{"compound": "a-Si3N4 with 4.3 NH2/nm² and 4.3 NH/nm²", "system": "reaction N-H* + Ru(EtCp)2 → N-Ru(EtCp)* + EtCpH (Ru(EtCp)2 = bis(ethylcyclopentadienyl)ruthenium) at a full inhibitor layer of butyltrihydroxysilane (bound by Si(nBu)(OH)3 + NH2* → SiC4H11O3* + NH3; 3.4 per nm²), 1.16 nm² periodic slab, gas held at 10 Pa", "method": "transition-state theory on rev-vdW-DF2//r²SCAN+rVV10", "remark": "not checked against measurements; from a constrained structure, not a true saddle; its edge-sharing tetrahedra may be unusually reactive; one patch of a glass that a learned potential made; the slab has a lower form; with estimated vibrations", "log10 of the rate constant of the reaction from the adsorbed state in s⁻¹ (250 °C)": -49.4}
{"compound": "methylated amorphous SiO2 (a model of SiOCH), with 2.8 Si-CH3 and 1.4 OH per nm²", "system": "reaction O-H* + HfCp2Me2 → O-Hf(C5H5)Me2* + CpH (HfCp2Me2 = bis(cyclopentadienyl)dimethylhafnium), 1.45 nm² cell, gas at 10 Pa", "method": "transition-state theory on optB88-vdW//r²SCAN+rVV10", "remark": "r2SCAN+rVV10 missed its lab check on sticking probabilities; one patch of a glass that a learned potential made; the slab may have a lower form; with estimated vibrations", "log10 of the rate constant of the reaction from the adsorbed state in s⁻¹ (250 °C)": 1.3}
{"compound": "amorphous HfO2 film surface with an areal OH density of 6.7/nm²", "system": "reaction Hf(NEtMe)4 → HfC12H32N4(H)* (in which the surface's O-H bond parts, with what it took from the surface in brackets; Hf(NEtMe)4 = tetrakis(ethylmethylamido)hafnium) at a full inhibitor layer of (dimethylamino)trimethylsilane (bound by SiMe3(NMe2) + H* → SiC3H9* + C2H7N; 2.5 per nm²), less one molecule per cell,, 1.19 nm² periodic slab, gas held at 10 Pa", "method": "transition-state theory on HSE06-D3(BJ)//r²SCAN+rVV10", "remark": "not checked against measurements; crowded by its periodic images; one patch of a glass that a learned potential made; with estimated vibrations", "log10 of the rate constant of the reaction from the adsorbed state in s⁻¹ (250 °C)": 2.1}
{"compound": "amorphous Al2O3 film surface with an areal OH density of 7.2/nm²", "system": "reaction PhSH → SPh* + H* (by S-H scission; PhSH = benzenethiol), 1.11 nm² periodic slab, gas held at 10 Pa", "method": "transition-state theory on optB88-vdW//r²SCAN+rVV10", "remark": "r2SCAN+rVV10 missed its lab check on sticking probabilities; one patch of a glass that a learned potential made; the slab has a lower form; with estimated vibrations", "log10 of the rate constant of the reaction from the adsorbed state in s⁻¹ (250 °C)": 4.0}
{"compound": "Ru (0001), bare", "system": "reaction [I]* + Ru(EtCp)2 → EtCp* + [I]Ru(EtCp) (Ru(EtCp)2 = bis(ethylcyclopentadienyl)ruthenium) at a full inhibitor layer of iodoethane (bound by EtI → C2H4* + I* + ½ H2; 2.5 per nm²), 1.57 nm² periodic slab, gas held at 10 Pa", "method": "transition-state theory on optB88-vdW//r²SCAN+rVV10", "remark": "not checked against measurements; from a constrained structure, not a true saddle; with estimated vibrations", "log10 of the rate constant of the reaction from the adsorbed state in s⁻¹ (250 °C)": -13.8}
{"compound": "bare W(110)", "system": "reaction Ru(EtCp)(NC4H4) → Ru(EtCp)* + NC4H4* (Ru(EtCp)(NC4H4) = (ethylcyclopentadienyl)(pyrrolyl)ruthenium), 1.13 nm² cell, gas at 10 Pa", "method": "transition-state theory on optB88-vdW//r²SCAN+rVV10", "remark": "r2SCAN+rVV10 missed its lab check on sticking probabilities; a higher saddle may lie on the way; crowded by its periodic images; the adsorbed molecule has a nearly broken bond", "log10 of the rate constant of the reaction from the adsorbed state in s⁻¹ (250 °C)": 2.8}